compound  symmetry  system  method  remark  isotropic ⁵⁹Co hyperfine coupling a [MHz]  axial ⁵⁹Co hyperfine coupling b (A∥ = a + 2b) [MHz]
zinc-blende Si<sub>0.5</sub>Ge<sub>0.5</sub>  F-43m  interstitial Co, an ordered alloy, charge 0, spin 3/2, about Td symmetry, nucleus: Co with 4 Si at 2.44 to 2.45 Å and 6 Ge at 2.80 to 2.81 Å, part of the defect and with the most spin  PBEsol on HSE06 geometries  transition-metal guests' couplings missed their lab check; not a gapped ground state in this method; the orbital term is left out, and may be large  215  0.00
hafnon (HfSiO<sub>4</sub>)  -  substitutional Co impurity at the Hf site, charge -2, spin 3/2, about Cs symmetry, nucleus: Co with 6 O at 2.05 to 2.33 Å, part of the defect and with the most spin  r2SCAN on HSE06 geometries  transition-metal guests' couplings missed their lab check; the orbital term is left out, and may be large; in a test radical the isotropic part was over 25% off the all-electron value  -156  -11.9